DFT results

| crystal | space group | functional | volume [Å³/atom] |
|---|---|---|---|
| PdPt₅ | Cmmm | r2SCAN | 15.2 |
| NiFeHf3Mo17S39 | P1 | r2SCAN | 18.9 |
| NaSr₅Mn₆O₁₈ | Cmc2₁ | r2SCAN | 11.5 |
| LiCa2CeSeS3 | Amm2 | r2SCAN | 23.7 |
| La₄N₃F | Cmmm | r2SCAN | 18.3 |
| CsHf₂Te₃Se | P2₁/m | r2SCAN+rVV10 | 35.6 |
| BiMg2O2(AsO4) | Pnma | r2SCAN | 13.0 |
| Sr2PdHO2 | Immm | r2SCAN+rVV10 | 14.4 |